Calculated properties

r2SCAN run on Pd4Sb (space group I4/m) finished: colour CIELAB (L*) = 80, colour CIELAB (a*) = -1, colour CIELAB (b*) = 8, colour CIELAB (C*) = 8
r2SCAN run on La2Pt4Si3Zn (space group P-4m2) finished: colour CIELAB (L*) = 73, colour CIELAB (a*) = 0.00, colour CIELAB (b*) = 3, colour CIELAB (C*) = 3
r2SCAN+rVV10 run on AgAuBi2Sr2 (space group P3m1) finished: colour CIELAB (L*) = 81, colour CIELAB (a*) = -8, colour CIELAB (b*) = 5, colour CIELAB (C*) = 9
r2SCAN run on Ca2CuPd3 (space group R-3m) finished: colour CIELAB (L*) = 80, colour CIELAB (a*) = -2, colour CIELAB (b*) = 6, colour CIELAB (C*) = 6
r2SCAN run on Cu4MgZn2 (space group I4/mmm) finished: colour CIELAB (L*) = 91, colour CIELAB (a*) = -2, colour CIELAB (b*) = 10, colour CIELAB (C*) = 10
r2SCAN run on RhPtIn (space group P63/mmc) finished: colour CIELAB (L*) = 80, colour CIELAB (a*) = 2, colour CIELAB (b*) = 4, colour CIELAB (C*) = 5
r2SCAN run on H3LiRh (space group Pm-3m) finished: colour CIELAB (L*) = 72, colour CIELAB (a*) = 16, colour CIELAB (b*) = -7, colour CIELAB (C*) = 17
r2SCAN run on Ge7InZr4 (space group I-4m2) finished: colour CIELAB (L*) = 80, colour CIELAB (a*) = -1, colour CIELAB (b*) = 0.00, colour CIELAB (C*) = 1